Calculated properties

crystal; system; method; remark; shortest bond length C-H [Å]; longest bond length C-H [Å]; height above the adsorbate-free surface's top heavy atom [Å]
silanol-terminated α-quartz SiO2(0001) slab (geminal SiOH: 9.7 nm⁻²); "C atom (in C12H33HfN4; bonded to 2 H, N and C; C-N 1.48 Å, C-C 1.51 Å) of reacted Hf(NEtMe)4 (turned into C12H33HfN4 (with H from the slab, on O)), adsorbed at a surface density of 0.70 × 10¹⁴ per cm²"; r²SCAN+rVV10; other products may be lower; 1.09; 1.10; 3.3